Calculated properties

According to r²SCAN, La4YIn5 (P4/mmm) has an electrons per atom (filled shells, In 5s) of 1.2, a band centre from the Fermi level (filled shells, In 5s) of -5.45 eV, an electrons per atom (filled shells, In 5p) of 2.0 and a band centre from the Fermi level (filled shells, In 5p) of -1.60 eV.
At the r²SCAN+rVV10 level, Ba2PtAu3Sb4 (P-4m2) shows a formation energy of -0.7 eV per atom.
According to r²SCAN+rVV10, TlLa2AgS4 (Cmcm) has a theoretical least direct gap of 1.85 eV and a theoretical band gap with spin-orbit coupling of 1.53 eV.
According to r²SCAN+rVV10, CsK2AgO2 (I4/mmm) has a hole mass (in the ab plane) of 2.9 m_e and a hole mass (along c) of 5.9 m_e.
At the r²SCAN level, NiPdAu (P4/nmm) shows a field gradient Vzz (Ni) of 1.30 ×10²¹ V/m², a field gradient's asymmetry (Ni) of 0.00, a quadrupole coupling size (Ni) of 5.11 MHz, a highest NQR line (Ni) of 2.55 MHz, a field gradient Vzz (Pd) of 0.26 ×10²¹ V/m² and a field gradient's asymmetry (Pd) of 0.00.
At the r²SCAN+U shifted to the HSE06 gap level, ZnMnTi2O6 (R3) shows a refractive index at long wavelengths of 2.23, an electronic permittivity of 4.99, a refractive index at 589 nm of 2.33, a birefringence at long wavelengths of 0.129, a birefringence at 589 nm of 0.144 and a Abbe number of 17.
According to r²SCAN, La2NiNpS5 (Cmc21) has a field gradient Vzz (Ni) of 5.44 ×10²¹ V/m², a field gradient's asymmetry (Ni) of 1, a quadrupole coupling size (Ni) of 21.3 MHz and a highest NQR line (Ni) of 12.3 MHz.
At the r²SCAN level, CuAgAuZn (I-4m2) shows a mean Bader basin volume (Cu) of 12.0 Å³, a mean Bader basin volume (Ag) of 16.2 Å³, a mean Bader basin volume (Au) of 19.9 Å³ and a mean Bader basin volume (Zn) of 11.8 Å³.
At the r²SCAN level, La3Rh3Ga8 (Immm) shows a colour CIELAB (L*) of 80, a colour CIELAB (a*) of 0.00, a colour CIELAB (b*) of 4 and a colour CIELAB (C*) of 4.
At the r²SCAN+U level, SrFe2O4 (P21/c) shows a distance to the next valence band of its spin of 0.00 eV.
At the r²SCAN level, ErOsB2 (Pnma) shows a shear modulus of 140 GPa, a Young's modulus of 349 GPa, a Poisson ratio of 0.24, a density of 12.9 g/cm³, a hydrostatic bulk modulus of 224 GPa and a universal anisotropy index of 0.24.
At the r²SCAN+rVV10 shifted to the HSE06 gap level, Ca4BiSbS (I4mm) shows a refractive index at long wavelengths of 2.96, an electronic permittivity of 8.79, a refractive index at 589 nm of 3.87, a birefringence at long wavelengths of 0.172, a birefringence at 589 nm of 0.536 and an onset of direct absorption at 1 per μm of 1.74 eV.
According to r²SCAN, YRhSi3 (Cmmm) has an absorption of a small sphere in water (400 to 700 nm) of 14 μm²/μm³ and an absorption of a small sphere in water (700 to 1350 nm) of 7.9 μm²/μm³.
According to r²SCAN, EuAl2S4 (Cccm) has an electron density of states mass of 0.48 m_e, an effective density of conduction states at 300 K of 8.3e+18 per cm³, a distance to the next conduction band of its spin of 0.39 eV, a distance to the conduction bottom of the other spin of 0.40 eV, a hole density of states mass of 39 m_e and an effective density of valence states at 300 K of 6.2e+21 per cm³.
At the r²SCAN+rVV10 level, K2ThPuTe4 (P2/m) shows a nearest neighbours (Th–Te) of 3.14 Å, a nearest neighbours (Pu–Te) of 3.20 Å and a nearest neighbours (K–Te) of 3.46 Å.
According to r²SCAN+rVV10, C8H8Cl2Pt (P21/c) has a volume of 11 Å³ per atom.
According to r²SCAN, Cs2NaHgF6 (Fm-3m) has a magnetic moment of 0.1 μB per atom.
At the r²SCAN level, Zr6RuIn (R-3) (remark: metallic, and in good metals electrons carry most of the heat) shows a bulk over shear modulus of 1.96, a longitudinal sound speed of 4.72 km/s, a transverse sound speed of 2.60 km/s, a mean sound speed of 2.90 km/s, a Debye temperature of 310 K and a minimum lattice thermal conductivity of 0.71 W/(m K).
According to HSE06, RbLiPa2S5 (I4/mcm) has a theoretical band gap of 0.8 eV.
At the r²SCAN level, TlIr2F11 (Ibam) shows a sizes of spin moments (with spin-orbit coupling, Ir) of 0.74 μB and a net spin moment (with spin-orbit coupling) of 3.42 μB per formula unit.
According to r²SCAN, BaCa4Mg2 (Cmmm) has a magnetisation of 0.034 T and a spin polarisation at Fermi level of 7 %.
At the r²SCAN level, Hf2CAs (R3m) shows a resistivity times mean free path along worst axis of 23.4 ×10⁻¹⁶ Ω m².
According to HSE06, K3LiPa2Se6 (C2/m) has a theoretical least direct gap of 2.36 eV.
At the r²SCAN level, SrMgSi (P4/nmm) shows an elastic constant (C11) of 101 GPa, an elastic constant (C12) of 11.8 GPa, an elastic constant (C13) of 28.6 GPa, an elastic constant (C33) of 71.0 GPa, an elastic constant (C44) of 34.6 GPa and an elastic constant (C66) of 38.8 GPa.
At the r²SCAN level, Gd(CO3)F (P-62m) shows a site moments (Gd) of 6.87 μB.
At the r²SCAN level, V6PtAu (Pm-3) shows a theoretical band gap with spin-orbit coupling of 0.00 eV.
At the HSE06 level, Rb3Ru2O6 (R3) shows a theoretical band gap of 1.6 eV.
At the r²SCAN level, Ag3Zn (P63/mmc) shows an electrons per atom (filled shells, Ag 4d) of 9.9, a band centre from the Fermi level (filled shells, Ag 4d) of -5.02 eV, an electrons per atom (filled shells, Zn 3d) of 10 and a band centre from the Fermi level (filled shells, Zn 3d) of -7.68 eV.
According to r²SCAN+rVV10, Tl(IO3)3 (R-3) has an energy above hull of 0.0 meV/atom, a cohesive energy of 2.93 eV/atom, a density of 6.13 g/cm³ and a formation energy with spin-orbit coupling of -0.416 eV/atom.
At the r²SCAN level, IrPdSn2 (Pmc21) shows a colour CIELAB (L*) of 77, a colour CIELAB (a*) of 3, a colour CIELAB (b*) of 4 and a colour CIELAB (C*) of 5.
According to HSE06, IrAsCl2 (P3m1) has a theoretical band gap of 3.0 eV.
At the r²SCAN+U+rVV10 level, Cd3VCl8 (R-3m) shows an energy above hull of 5 meV/atom and a density of 3.87 g/cm³.